Simulation summary

## hexagonal YIr6Ge3Si in #187, neutral Vac_Ge, 33-atom simulation cell
GGA-PBEsol results
density of states within about 0.4 eV of the Fermi level: 0.448 states/eV per atom